DFT results

Task: estimate the DFT (PBEsol) result for HfTiV2Si4 (space group Pm).
Answer: mean distance d_avg of the 7 nearest atoms from the V site 2.518 angstrom

Task: estimate the DFT (r2SCAN) result for VTi3Si2Ge2 (space group Pm).
Answer: mean distance d_avg of the 7 nearest atoms from the V site 2.620 angstrom

Task: estimate the DFT (PBE) result for ZrV3Si4 (zirconium vanadium silicide) (space group Pm).
Answer: mean distance d_avg of the 7 nearest atoms from the V site 2.567 angstrom

Q: What does DFT (PBE) give for VO2 (space group P21/c)?
A: The mean distance d_avg of the 7 nearest atoms from the V site is 1.997 angstrom.